ScRhZn4 [F-43m] by BLYP => bulk modulus B 102 GPa
AuNbTiHf [P4mm, no. 99] by PET-OMat-S (machine-learned potential) => bulk modulus B 135 GPa